Simulation summary

| crystal | symmetry | system | method | remark | result |
|---|---|---|---|---|---|
| scandium oxyfluoride | No. 70 | neutral missing F atom, 48-atom supercell, elemental reference states | DFT-r2SCAN | - | formation energy 6.49 eV |
| δ-AuSn | No. 194 | Y substituting for Sn, 6.25% Y doping | DFT-r2SCAN | - | lattice constant a 4.367 Å; lattice constant c 5.598 Å; mean distance from the doped site to its 6 nearest neighbours 2.953 Å; change in volume per atom 0.525 % |
| Y3InO | P63/mmc | S substituting for O, 1 in 6 | OFR2 | - | density of states within about 0.4 eV of the Fermi level 0.829 states/eV per atom |
| P1 Pt1 Tm1(11-20) surface | No. 187 | slab thickness = 4.1 Å | DFT-r2SCAN | - | work function 4.12 eV |
| monoclinic arsenic selenide | - | Bi substituting for Se (site 2 of 3), substitution level 1/24 | TM | doubtful: it includes the strain energy of another functional's geometry | substitution energy 1.15 eV |
| orthorhombic calcium metagermanate perovskite | - | Sn substituting for Ge, substitution level 1/8 | PBEsol0 | - | theoretical widest gap near the Fermi level 4.931 eV; theoretical gap between filled and empty levels 4.931 eV |
| Mo2 S8 Sn1 V1 | No. 156 | - | SOGGA | - | density of states within about 0.4 eV of the Fermi level 0.209 states/eV per atom; spin polarisation near the Fermi level -18.74 %; largest spin moment on one atom 0.693 μB |
| F6 Ni1 Rh1 | No. 149 | neutral missing F atom, supercell size: 24 atoms | r²SCAN+rVV10 | - | net spin moment of the cell 8 μB; largest spin moment on one atom 1.809 μB |
| Mg1 O3 Zn2 | No. 156 | Ag substituting for Zn (site 4 of 4), substitution level 1/16 | DFT-PBEsol | - | substitution energy 3.95 eV |
| Ag1 Au1 Cs2 F6 | No. 139 | - | DFT-HSE06 | - | volume 20.5 Å³ per atom |
| O6 Sc2 Sr3 | No. 139 | Na substituting for Sr (8-fold site), substitution level 1/9 | DFT-r2SCAN | - | lattice constant a 4.053 Å; lattice constant c 20.16 Å; mean distance from the doped site to its 8 nearest neighbours 2.665 Å; change in volume per atom -0.441 % |
| HfCu8In3 | P1 | neutral In vacancy (next to 12 Cu, 3 Hf and 1 In), 36-atom cell, from the pure elements | DFT-PBEsol | - | formation energy 1.43 eV |
| As1 B1 Ga1 P1 | No. 160 | neutral antisite B on the As sublattice, biaxially strained by -1.2% in the (0001) plane (ordered-cell indices), supercell of 28 atoms | DFT-HSE06 | - | theoretical widest gap near the Fermi level 0.950 eV; theoretical gap between filled and empty levels 0.000 eV |
| Ni2 Zn3 Zr1 | No. 191 | - | MS-B86bl | - | density of states within about 0.4 eV of the Fermi level 0.566 states/eV per atom |
| Rb1 Se2 Sm1 | No. 166 | - | HSE12 | - | theoretical band gap 0.00 eV |
| Ag2SiS3 | Cmc21 | - | DFT-HSE06 | - | median energy of the optical transitions 7.110 eV |
| Cu1 Se1 Y2 | No. 11 | - | DFT-r2SCAN | - | lattice constant a 3.966 Å; lattice constant b 4.087 Å; lattice constant c 11.53 Å |
| ScCo | Pm-3m | (110) surface, 10.9 Å film | DFT-r2SCAN | - | surface energy 1.83 J/m² |
| Ga2 In1 Nb4 Pd8 Tl1 | No. 69 | - | optB88-vdW | doubtful: it includes the strain energy of another functional's geometry | energy of mixing from Nb2Pd4InGa and Nb2Pd4TlGa in the Pmmm structure 1.639 meV/atom |
| IrSn | P-3m1 | Be substituting for Sn, 1 in 18 | DFT-r2SCAN | - | density of states within about 0.4 eV of the Fermi level 0.375 states/eV per atom |
| Ga1 Hf6 In1 N1 | No. 156 | - | DFT-r2SCAN | - | density 12.48 g/cm³; mean distance to the nearest neighbour 2.412 Å; lattice constant a 6.201 Å; lattice constant c 5.071 Å; mean distance from In to its 12 nearest neighbours 3.102 Å; mean distance from Ga to its 12 nearest neighbours 3.096 Å |
| InGa7P7As | Cm | neutral As interstitial, 32-atom cell | DFT-r2SCAN | - | net spin moment of the cell 1 μB; largest spin moment on one atom 0.139 μB |
| Nb2MoN3 | P-6m2 | F substituting for N (site 2 of 3), 1 in 24 | r²SCAN+SOC | - | density of states within about 0.4 eV of the Fermi level 0.465 states/eV per atom |
| ordered Sc₁.₅In₀.₅N | No. 194 | As substituting for N, substitution level 1/12 | DFT-PBEsol | - | substitution energy 3.34 eV |
| Mo7 V5(100) surface | No. 12 | slab thickness = 19.4 Å | PET-OMAD-S (machine-learned potential) | - | surface energy 2.94 J/m² |
| Pt2CuIn | I4/mmm | neutral In vacancy, 32-atom cell, from the pure elements | r²SCAN+SOC | - | formation energy 2.75 eV |
| CaScHf2N4 | Imma | (110) surface, 11.4 Å film | HISS | - | theoretical band gap 0.00 eV |
| F8 Mg1 Sr1 Zn2 | No. 65 | Al substituting for Zn, substitution level 1/8 | MACE-MPA-0 (machine-learned potential) | - | substitution energy -4.22 eV |
| ordered Ta₀.₅Nb₀.₅Sn₂ | No. 140 | - | PBEsol+SOC | - | density of states within about 0.4 eV of the Fermi level 0.594 states/eV per atom |
| C1 Hf2 N5 Nb4 | No. 156 | neutral missing Nb atom (site 1 of 4), 48-atom supercell, elemental reference states | DFT-HSE06 | doubtful: it includes the strain energy of another functional's geometry | formation energy 4.74 eV |
| Ta₄AlC₃ MAX phase | - | F substituting for C (site 2 of 2), 16.7% F doping | DFT-r2SCAN | - | mean distance from the doped site to its 6 nearest neighbours 2.665 Å; change in volume per atom 8.182 % |
| CsKCd2P2 | P-3m1 | (11-20) surface, 8.8 Å film | DFT-PBEsol | - | theoretical band gap 1.04 eV |